We ran ωB97X-D3(BJ) on the reactant adduct in the vapor-phase protolysis step Ru(OH)Cl(CO)3 + H2O → Ru(OH)2(CO)3 + HCl (singlet state) and found that its entropy relative to the separated reactants at 298 K and 1 bar is -156.4 J/(mol K), its length of the additional O-H bond between the two reactants is 1.73 angstrom, its Mayer bond order of the extra oxygen–hydrogen bond connecting the two reactant fragments is 0.15 and its Hirshfeld fragment charge (first reactant) is -0.09 e. We ran ωB97X-D3(BJ) on a reaction intermediate of NbI5 + Al(CH3)2Cl → NbClI4 + Al(CH3)2I (ligand exchange, gas phase) (spin singlet, original and newly formed bonds coexisting) and found that its entropy relative to the separated reactants at 298 K and 1 bar is -189.5 J/(mol K) and its Hirshfeld fragment charge (first reactant) is 0.13 e. When the reactant complex of the gas-phase ligand exchange IrCl3 + SiH3N(CH3)2 → Ir(N(CH3)2)Cl2 + SiH3Cl (triplet) is calculated with ωB97X-D3(BJ), the entropy relative to the separated reactants at 298 K and 1 bar is -199.4 J/(mol K), the length of the additional Ir-Si bond between the two reactants is 2.32 angstrom, the Mayer bond order of the extra iridium–silicon bond connecting the two reactant fragments is 0.65, the length of the additional Ir-H bond between the two reactants is 1.66 angstrom, the Mayer bond order of the extra iridium–hydrogen bond connecting the two reactant fragments is 0.49 and the Hirshfeld fragment charge (first reactant) is -0.39 e. When the reactant adduct in the vapor-phase protolysis step Pt(OH)F5 + H2O → Pt(OH)2F4 + HF (triplet electronic state) is calculated with ωB97X-D3(BJ), the entropy relative to the separated reactants at 298 K and 1 bar is -147.3 J/(mol K), the length of the additional F-O bond between the two reactants is 2.10 angstrom, the Mayer bond order of the extra fluorine–oxygen bond connecting the two reactant fragments is 0.32, the Hirshfeld fragment charge (first reactant) is -0.34 e and the net unpaired spin population on the atoms from the first reactant is 1.23. We ran ωB97X-D3(BJ) on the reactant complex of the gas-phase protolysis ScCp2Cl + HCl → ScCpCl2 + CpH (singlet) and found that its entropy relative to the separated reactants at 298 K and 1 bar is -147.8 J/(mol K), its length of the additional Cl-H bond between the two reactants is 1.95 angstrom, its Mayer bond order of the extra chlorine–hydrogen bond connecting the two reactant fragments is 0.17 and its Hirshfeld fragment charge (first reactant) is -0.07 e. We ran ωB97X-D3(BJ) on the reactant complex of the gas-phase ligand exchange Sb(N(CH3)2)3 + AlH3 → SbH(N(CH3)2)2 + AlH2(N(CH3)2) (singlet state) and found that its entropy relative to the separated reactants at 298 K and 1 bar is -167.5 J/(mol K) and its Hirshfeld fragment charge (first reactant) is 0.31 e. We ran ωB97X-D3(BJ) on the post-reaction complex of the gas-phase protolysis RhCl3 + HBr → RhBrCl2 + HCl (singlet state) (remark: a ground state's spin is unsure) and found that its entropy relative to the separated reactants at 298 K and 1 bar is -126.6 J/(mol K). We ran ωB97X-D3(BJ) on the reactant adduct in the vapor-phase protolysis step HfI4 + HCOOH → Hf(HCOO)I3 + HI (singlet state) and found that its entropy relative to the separated reactants at 298 K and 1 bar is -149.1 J/(mol K) and its Hirshfeld fragment charge (first reactant) is -0.19 e. We ran ωB97X-D3(BJ) on the product-side complex on the gas-phase ligand-exchange pathway from RuOF4 + Zn(C2H5)2 to RuO(C2H5)F3 + Zn(C2H5)F (singlet state) and found that its entropy relative to the separated reactants at 298 K and 1 bar is -172.1 J/(mol K), its length of the shorter additional bond between the reactants (F-Zn) is 2.10 angstrom, its bond order (Mayer) of the shorter extra fluorine–zinc bond joining the two reactants is 0.23, its length of the longer additional bond between the reactants (F-Zn) is 2.16 angstrom, its Mayer BO (F-Zn, longer additional reactant–reactant bond) is 0.20 and its Hirshfeld fragment charge (first reactant) is -0.37 e. When the pre-reactive complex in the gas-phase reaction of In(CH3)3 with CH3C(O)OH forming In(CH3C(O)O)(CH3)2 and CH4 (singlet state) is calculated with ωB97X-D3(BJ), the entropy relative to the separated reactants at 298 K and 1 bar is -161.4 J/(mol K) and the Hirshfeld fragment charge (first reactant) is -0.14 e. When the product complex of the gas-phase ligand exchange Sn(N(CH3)2)4 + AlCl3 → Sn(N(CH3)2)3Cl + Al(N(CH3)2)Cl2 (singlet state) is calculated with ωB97X-D3(BJ), the entropy relative to the separated reactants at 298 K and 1 bar is -214.2 J/(mol K), the length of the additional N-Al bond between the two reactants is 1.92 angstrom, the Mayer bond order of the extra nitrogen–aluminum bond connecting the two reactant fragments is 0.71 and the Hirshfeld fragment charge (first reactant) is 0.31 e. When the reactant complex of the gas-phase protolysis Ir(acac)(CO)2 + (CH3)2NNH2 → Ir(CH3N(CH3)NH)(CO)2 + Hacac (singlet; Hacac: acetylacetone (enol), acac: acetylacetonate) is calculated with ωB97X-D3(BJ), the entropy relative to the separated reactants at 298 K and 1 bar is -161.3 J/(mol K) and the Hirshfeld fragment charge (first reactant) is 0.01 e. When a reaction intermediate of TiF4 + TiCl4 → TiClF3 + TiCl3F (ligand exchange, gas phase) (spin singlet, original and newly formed bonds coexisting) is calculated with ωB97X-D3(BJ), the entropy relative to the separated reactants at 298 K and 1 bar is -142.8 J/(mol K) and the Hirshfeld fragment charge (first reactant) is -0.08 e. We ran ωB97X-D3(BJ) on a reaction intermediate of Ti(CH3)Br3 + Al(CH3)3 → Ti(CH3)2Br2 + Al(CH3)2Br (ligand exchange, gas phase) (spin singlet, original and newly formed bonds coexisting) and found that its entropy relative to the separated reactants at 298 K and 1 bar is -194.8 J/(mol K), its length of the additional Ti-Al bond between the two reactants is 2.66 angstrom, its Mayer bond order of the extra titanium–aluminum bond connecting the two reactant fragments is 0.23, its length of the additional Ti-C bond between the two reactants is 2.55 angstrom, its Mayer bond order of the extra titanium–carbon bond connecting the two reactant fragments is 0.39 and its Hirshfeld fragment charge (first reactant) is -0.10 e. We ran ωB97X-D3(BJ) on an intermediate of the gas-phase protolysis Pt(acac)2 + (CH3)3CNH2 → Pt((CH3)3CNH)(acac) + Hacac (singlet, whose only reacting bonds are the old H-N and the new Pt-N, off the path; Hacac: acetylacetone (enol), acac: acetylacetonate) and found that its entropy relative to the separated reactants at 298 K and 1 bar is -165.8 J/(mol K) and its Hirshfeld fragment charge (first reactant) is -0.20 e. We ran ωB97X-D3(BJ) on the pre-reaction complex of the gas-phase oxidative addition CoCl2 + CH4 → CoH(CH3)Cl2 (on the quartet potential energy surface) and found that its entropy relative to the separated reactants at 298 K and 1 bar is -84.3 J/(mol K), its Hirshfeld fragment charge (first reactant) is -0.13 e and its net unpaired spin population on the atoms from the first reactant is 2.96. When the product complex of the gas-phase silylation Co(acac)2 + SiH2Cl2 → Co(SiHCl2)(acac) + Hacac (quartet; Hacac: acetylacetone (enol), acac: acetylacetonate) is calculated with ωB97X-D3(BJ), the entropy relative to the separated reactants at 298 K and 1 bar is -150.7 J/(mol K), the Hirshfeld fragment charge (first reactant) is 0.17 e and the net unpaired spin population on the atoms from the first reactant is 2.90. We ran ωB97X-D3(BJ) on the reactant adduct in the vapor-phase protolysis step Ga(CH3)(NH2)2 + NH3 → Ga(NH2)3 + CH4 (singlet state) and found that its entropy relative to the separated reactants at 298 K and 1 bar is -144.2 J/(mol K) and its Hirshfeld fragment charge (first reactant) is -0.25 e. We ran ωB97X-D3(BJ) on the reactant complex of the gas-phase oxidative addition RhCp + SiHCl3 → RhH(SiCl3)Cp (triplet electronic state) and found that its entropy relative to the separated reactants at 298 K and 1 bar is -144.5 J/(mol K), its length of the shorter additional bond between the reactants (Rh-Cl) is 2.57 angstrom, its bond order (Mayer) of the shorter extra rhodium–chlorine bond joining the two reactants is 0.33, its length of the longer additional bond between the reactants (Rh-Cl) is 2.58 angstrom, its Mayer BO (Rh-Cl, longer additional reactant–reactant bond) is 0.33 and its Hirshfeld fragment charge (first reactant) is 0.08 e. We ran ωB97X-D3(BJ) on the product complex of the gas-phase silylation HfI4 + Si2Cl6 → Hf(SiCl3)I3 + SiCl3I (singlet) and found that its entropy relative to the separated reactants at 298 K and 1 bar is -167.2 J/(mol K), its length of the additional Hf-Cl bond between the two reactants is 2.65 angstrom, its Mayer bond order of the extra hafnium–chlorine bond connecting the two reactant fragments is 0.48 and its Hirshfeld fragment charge (first reactant) is 0.00 e. We ran ωB97X-D3(BJ) (ωB97X-V for some structures) on the pre-reaction complex of the gas-phase ligand exchange WH3(O)F + BH3 → WH4(O) + BH2F (singlet state) and found that its entropy relative to the separated reactants at 298 K and 1 bar is -149.1 J/(mol K). We ran ωB97X-D3(BJ) on the pre-reactive complex for the silylation reaction MoBr4 + Si2Cl6 → Mo(SiCl3)Br3 + SiBrCl3 in the gas phase (triplet electronic state) and found that its entropy relative to the separated reactants at 298 K and 1 bar is -149.0 J/(mol K), its Hirshfeld fragment charge (first reactant) is -0.02 e and its net unpaired spin population on the atoms from the first reactant is 2.00. When the reactant complex of the gas-phase ligand exchange Sb(N(CH3)2)3 + Zn(C2H5)2 → Sb(N(CH3)2)2(C2H5) + Zn(N(CH3)2)(C2H5) (singlet state) is calculated with ωB97X-D3(BJ), the entropy relative to the separated reactants at 298 K and 1 bar is -201.6 J/(mol K), the length of the additional N-Zn bond between the two reactants is 2.39 angstrom, the Mayer bond order of the extra nitrogen–zinc bond connecting the two reactant fragments is 0.14 and the Hirshfeld fragment charge (first reactant) is 0.24 e. When the product-side complex on the gas-phase ligand-exchange pathway from VCl4 + AlI3 to VCl3I + AlClI2 (doublet spin state) is calculated with ωB97X-D3(BJ), the entropy relative to the separated reactants at 298 K and 1 bar is -163.7 J/(mol K), the length of the additional Cl-Al bond between the two reactants is 2.27 angstrom, the Mayer bond order of the extra chlorine–aluminum bond connecting the two reactant fragments is 0.65, the Hirshfeld fragment charge (first reactant) is -0.02 e and the net unpaired spin population on the atoms from the first reactant is 1.06.